Simulation summary

freestanding (111)-oriented nonpolar Pbcn ZrO2 thin film with a thickness of 5 cation layers, indices for (a, b, c) = (5.0, 5.6, 5.2) Å, 4 H2O(ads) per 48 Å² on each side by r²SCAN+rVV10 (remark: not checked against measurements; the Pbcn crystal isn't quite a minimum) → surface stress along the cell's 7.22 Å edge (positive if tensile) 0.43 N/m, surface stress perpendicular to the cell's 7.22 Å edge (positive if tensile) 0.37 N/m, magnitude of the shear surface stress along the cell's 7.22 Å edge 0.17 N/m